Simulation summary

We ran r²SCAN shifted to the HSE06 gap on Na3Ca2US6 (space group C2/m) and found that its direct absorption edge (α = 1 μm⁻¹) is 3.64 eV, its theoretical absorption onset energy minus bandgap is 0.64 eV, its direct absorption edge (α = 10 μm⁻¹) is 3.82 eV, its optical absorption coefficient for vertical transitions at a wavelength of 589 nm is 0.00 per μm and its limiting efficiency of a 0.5-micrometre-thick solar cell based on the direct absorption spectrum is 1.5 %.